silicon carbodiimide nitride [Aea2, orthorhombic], interstitial Ar atom (Arᵢ), with the pure elements as reservoirs
functional: rev-vdW-DF2 with HSE06 band edges
remark: a lower state may be missing; not checked against measurements
defect formation energy with EF halfway between the VBM and CBM: 0.82 eV
q minimizing the formation energy E_f(q) at EF = Eg/2 above the VBM: 0.00 e

MgZnO₂ [Pmc2₁, orthorhombic], Sc at the Zn position (ScZn), an ordered alloy, with the pure elements as reservoirs
functional: rev-vdW-DF2 with HSE06 band edges
remark: not checked against measurements
defect formation energy with EF halfway between the VBM and CBM: -5.08 eV
q minimizing the formation energy E_f(q) at EF = Eg/2 above the VBM: 1 e

GeSi₃ [P-4m2, tetragonal], Mg at the Si position (MgSi), an ordered alloy, on the 2g site with 2 Si + 2 Ge neighbours at a mean 2.38 Å, with the pure elements as reservoirs
functional: HSE06
remark: not checked against measurements
defect formation energy with EF halfway between the VBM and CBM: 2.43 eV
q minimizing the formation energy E_f(q) at EF = Eg/2 above the VBM: -1 e
formation energy E_f of the defect with charge -1 for a Fermi level at the top of the valence band: 2.89 eV
formation energy E_f of the defect with charge -2 for a Fermi level at the top of the valence band: 3.55 eV

cubic Sc2O3 [Ia-3], Si on O's site, with the pure elements as reservoirs
functional: r2SCAN with HSE06 band edges
remark: an unsure finite-size correction; not checked against measurements
defect formation energy with EF halfway between the VBM and CBM: 6.76 eV
q minimizing the formation energy E_f(q) at EF = Eg/2 above the VBM: 4 e

luzonite Ga3AlAs4 [P-43m], La on Ga's site, an ordered alloy, with the pure elements as reservoirs
functional: HSE06
remark: a hybrid suits this metal reservoir poorly; not checked against measurements
defect formation energy with EF halfway between the VBM and CBM: 0.16 eV
q minimizing the formation energy E_f(q) at EF = Eg/2 above the VBM: 0.00 e
formation energy E_f of the defect with charge 0 for a Fermi level at the top of the valence band: 0.16 eV

rhombohedral bismuth telluride, interstitial P atom (Pᵢ), with the pure elements as reservoirs
functional: HSE06
remark: a lower state may be missing; not checked against measurements
defect formation energy with EF halfway between the VBM and CBM: 1.94 eV
q minimizing the formation energy E_f(q) at EF = Eg/2 above the VBM: 3 e
formation energy E_f of the defect with charge +3 for a Fermi level at the top of the valence band: 0.65 eV
formation energy E_f of the defect with charge -1 for a Fermi level at the top of the valence band: 2.63 eV

2H-molybdenum ditelluride [P6₃/mmc, hexagonal], Gd at the Mo position (GdMo), with the pure elements as reservoirs
functional: rev-vdW-DF2 with HSE06 band edges
remark: the guest's 4f shell is frozen; not checked against measurements
defect formation energy with EF halfway between the VBM and CBM: -0.62 eV
q minimizing the formation energy E_f(q) at EF = Eg/2 above the VBM: -1 e

MgZnSe₂ [P-4m2, tetragonal], Ge at the Mg position (GeMg), an ordered alloy, with the pure elements as reservoirs
functional: HSE06
remark: not checked against measurements
defect formation energy with EF halfway between the VBM and CBM: 3.33 eV
q minimizing the formation energy E_f(q) at EF = Eg/2 above the VBM: 1 e
formation energy E_f of the defect with charge +2 for a Fermi level at the top of the valence band: 0.45 eV
formation energy E_f of the defect with charge +1 for a Fermi level at the top of the valence band: 1.86 eV
formation energy E_f of the defect with charge 0 for a Fermi level at the top of the valence band: 3.47 eV

orthorhombic tantalum(V) nitride, Pb at the Ta position (PbTa), on the 8f site with 6 N neighbours at a mean 2.09 Å, with the pure elements as reservoirs
functional: HSE06
remark: a hybrid suits this metal reservoir poorly; not checked against measurements
defect formation energy with EF halfway between the VBM and CBM: 8.01 eV
q minimizing the formation energy E_f(q) at EF = Eg/2 above the VBM: -1 e
formation energy E_f of the defect with charge +3 for a Fermi level at the top of the valence band: 5.01 eV
formation energy E_f of the defect with charge -1 for a Fermi level at the top of the valence band: 9.14 eV
formation energy E_f of the defect with charge -3 for a Fermi level at the top of the valence band: 13.55 eV

rocksalt lead selenide [Fm-3m, cubic], Cd at the Pb position (CdPb), with the pure elements as reservoirs
functional: HSE06
remark: not checked against measurements
defect formation energy with EF halfway between the VBM and CBM: 0.10 eV
q minimizing the formation energy E_f(q) at EF = Eg/2 above the VBM: 0.00 e
formation energy E_f of the defect with charge 0 for a Fermi level at the top of the valence band: 0.10 eV

MgZn7Se8 [F-43m], interstitial F, an ordered alloy, with the pure elements as reservoirs
functional: HSE06
remark: a lower state may be missing; not checked against measurements
defect formation energy with EF halfway between the VBM and CBM: -2.23 eV
q minimizing the formation energy E_f(q) at EF = Eg/2 above the VBM: -1 e
formation energy E_f of the defect with charge +1 for a Fermi level at the top of the valence band: -2.17 eV
formation energy E_f of the defect with charge -1 for a Fermi level at the top of the valence band: -0.98 eV

InAl₃As₄ [P-43m, cubic], Re at the In position (ReIn), an ordered alloy, with the pure elements as reservoirs
functional: HSE06
remark: a hybrid suits this metal reservoir poorly; not checked against measurements
defect formation energy with EF halfway between the VBM and CBM: 3.36 eV
q minimizing the formation energy E_f(q) at EF = Eg/2 above the VBM: 0.00 e
formation energy E_f of the defect with charge +2 for a Fermi level at the top of the valence band: 2.50 eV
formation energy E_f of the defect with charge +1 for a Fermi level at the top of the valence band: 2.67 eV
formation energy E_f of the defect with charge 0 for a Fermi level at the top of the valence band: 3.36 eV
formation energy E_f of the defect with charge -1 for a Fermi level at the top of the valence band: 5.13 eV

Ga₇AlAs₈ [F-43m, cubic], La at the Ga position (LaGa), an ordered alloy, on the 4a site with 4 As neighbours at a mean 2.46 Å, with the pure elements as reservoirs
functional: HSE06
remark: a hybrid suits this metal reservoir poorly; not checked against measurements
defect formation energy with EF halfway between the VBM and CBM: 0.33 eV
q minimizing the formation energy E_f(q) at EF = Eg/2 above the VBM: 0.00 e
formation energy E_f of the defect with charge 0 for a Fermi level at the top of the valence band: 0.33 eV

C-type lanthanum oxide, interstitial Cu atom (Cuᵢ), with the pure elements as reservoirs
functional: rev-vdW-DF2 with HSE06 band edges
remark: a lower state may be missing; not checked against measurements
defect formation energy with EF halfway between the VBM and CBM: 1.46 eV
q minimizing the formation energy E_f(q) at EF = Eg/2 above the VBM: 1 e

rhombohedral yttrium oxyfluoride [R-3m, rhombohedral], Ir at the Y position (IrY), in the growth that favours it most, with chemical potentials relative to the elements of 0 eV for Ir and -7.77 eV for Y
functional: r2SCAN with HSE06 band edges
remark: not checked against measurements
defect formation energy with EF halfway between the VBM and CBM: 3.09 eV

InAl₃P₄ [P-43m, cubic], Au at the Al position (AuAl), an ordered alloy, with the pure elements as reservoirs
functional: rev-vdW-DF2 with HSE06 band edges
remark: not checked against measurements
defect formation energy with EF halfway between the VBM and CBM: 2.75 eV
q minimizing the formation energy E_f(q) at EF = Eg/2 above the VBM: -1 e

cubic calcium fluoride, Er at the Ca position (ErCa), with the pure elements as reservoirs
functional: HSE06
remark: the guest's 4f shell is frozen; not checked against measurements
defect formation energy with EF halfway between the VBM and CBM: -1.75 eV
q minimizing the formation energy E_f(q) at EF = Eg/2 above the VBM: 1 e
formation energy E_f of the defect with charge +1 for a Fermi level at the top of the valence band: -6.48 eV
formation energy E_f of the defect with charge 0 for a Fermi level at the top of the valence band: 2.43 eV

tausonite (strontium titanate), Gd at the Sr position (GdSr), with the pure elements as reservoirs
functional: r2SCAN with HSE06 band edges
remark: the guest's 4f shell is frozen; not checked against measurements
defect formation energy with EF halfway between the VBM and CBM: -2.00 eV
q minimizing the formation energy E_f(q) at EF = Eg/2 above the VBM: 1 e

2H-molybdenum diselenide [P6₃/mmc, hexagonal], vanadium at the Mo position, with the pure elements as reservoirs
functional: r2SCAN+rVV10 with HSE06 band edges
remark: not checked against measurements
defect formation energy with EF halfway between the VBM and CBM: -0.34 eV
q minimizing the formation energy E_f(q) at EF = Eg/2 above the VBM: -1 e

Bi₃SbTe₆ [R-3m, rhombohedral], interstitial Pd atom (Pdᵢ), an ordered alloy, with the pure elements as reservoirs
functional: r2SCAN+rVV10 with HSE06 band edges
remark: a lower state may be missing; not checked against measurements
defect formation energy with EF halfway between the VBM and CBM: 0.24 eV
q minimizing the formation energy E_f(q) at EF = Eg/2 above the VBM: 0.00 e

GaAlSb2 [P-4m2], Zn on Ga's site, an ordered alloy, with the pure elements as reservoirs
functional: rev-vdW-DF2 with HSE06 band edges
remark: not checked against measurements
defect formation energy with EF halfway between the VBM and CBM: 0.22 eV
q minimizing the formation energy E_f(q) at EF = Eg/2 above the VBM: -1 e

HZO [P-1, triclinic], Zn at the Hf position (ZnHf), an ordered alloy, with the pure elements as reservoirs
functional: rev-vdW-DF2 with HSE06 band edges
remark: not checked against measurements
defect formation energy with EF halfway between the VBM and CBM: 7.37 eV
q minimizing the formation energy E_f(q) at EF = Eg/2 above the VBM: -2 e

Al7BN8 [Cm], Ca on Al's site, an ordered alloy, on the 4b site with 4 N neighbours at a mean 1.90 Å, with the pure elements as reservoirs
functional: HSE06
remark: a lower state may be missing; not checked against measurements
defect formation energy with EF halfway between the VBM and CBM: 3.07 eV
q minimizing the formation energy E_f(q) at EF = Eg/2 above the VBM: -1 e
formation energy E_f of the defect with charge -1 for a Fermi level at the top of the valence band: 5.59 eV

rhombohedral lanthanum aluminate [R-3c, rhombohedral], Rh at the Al position (RhAl), with the pure elements as reservoirs
functional: r2SCAN with HSE06 band edges
remark: not checked against measurements
defect formation energy with EF halfway between the VBM and CBM: 6.59 eV
q minimizing the formation energy E_f(q) at EF = Eg/2 above the VBM: 0.00 e